Computed values

## C9H17CoN6 (space group P-1)
r2SCAN+rVV10 results
Co 3d electron count per atom (filled states): 7.5
occupied Co 3d band center relative to the valence band maximum: -1.05 eV
C 2p electron count per atom (filled states): 2.8
occupied C 2p band center relative to the valence band maximum: -4.21 eV
N 2p electron count per atom (filled states): 3.7
occupied N 2p band center relative to the valence band maximum: -3.55 eV

## Sn₄ZnRh₃La₂ (space group P4̄m2)
r2SCAN results
Zn 3d electron count per atom (filled states): 9.9
mean energy of the filled zinc 3d states measured from the Fermi level: -7.60 eV
Sn 5s electron count per atom (filled states): 1.4
mean energy of the filled tin 5s states measured from the Fermi level: -7.76 eV
Sn 5p electron count per atom (filled states): 2.8
mean energy of the filled tin 5p states measured from the Fermi level: -2.87 eV

## Hg₂Li₃SbO₆ (space group C2/m)
r2SCAN results
Hg 5d electron count per atom (filled states): 9.9
occupied Hg 5d band center relative to the valence band maximum: -5.39 eV
Sb 5s electron count per atom (filled states): 0.7
occupied Sb 5s band center relative to the valence band maximum: -7.91 eV
Sb 5p electron count per atom (filled states): 1.1
occupied Sb 5p band center relative to the valence band maximum: -4.57 eV

## AgPtPd₂ (space group Cmmm)
r2SCAN results
Pd 4d electron count per atom (filled states): 9.3
mean energy of the filled palladium 4d states measured from the Fermi level: -2.38 eV
Pt 5d electron count per atom (filled states): 9.0
mean energy of the filled platinum 5d states measured from the Fermi level: -2.86 eV
Ag 4d electron count per atom (filled states): 9.8
mean energy of the filled silver 4d states measured from the Fermi level: -4.17 eV

## PdAs₂F₈ (space group C2/m)
r2SCAN+rVV10 results
Pd 4d electron count per atom (filled states): 8.4
occupied Pd 4d band center relative to the valence band maximum: -1.28 eV
As 4s electron count per atom (filled states): 1.6
occupied As 4s band center relative to the valence band maximum: -7.65 eV
As 4p electron count per atom (filled states): 1.3
occupied As 4p band center relative to the valence band maximum: -5.58 eV

## K₂CuCO₇P (space group P1̄)
r2SCAN results
K 3p electron count per atom (filled states): 6.0
occupied K 3p band center relative to the valence band maximum: -11.41 eV
Cu 3d electron count per atom (filled states): 9.1
occupied Cu 3d band center relative to the valence band maximum: -2.86 eV
C 2p electron count per atom (filled states): 1.4
occupied C 2p band center relative to the valence band maximum: -6.80 eV

## NpMnCsCl₆ (space group Imma)
r2SCAN+U results
Cs 5p electron count per atom (filled states): 6.0
occupied Cs 5p band center relative to the valence band maximum: -8.42 eV
Mn 3d electron count per atom (filled states): 5.2
occupied Mn 3d band center relative to the valence band maximum: -3.63 eV
Np 6d electron count per atom (filled states): 1.6
Np 5f electron count per atom (filled states): 4.2

## Ba3Mg2In4 (space group C2/m)
r2SCAN results
Ba 5p electron count per atom (filled states): 6.0
mean energy of the filled barium 5p states measured from the Fermi level: -13.90 eV
In 5s electron count per atom (filled states): 1.5
mean energy of the filled indium 5s states measured from the Fermi level: -5.19 eV
In 5p electron count per atom (filled states): 3.0
mean energy of the filled indium 5p states measured from the Fermi level: -1.29 eV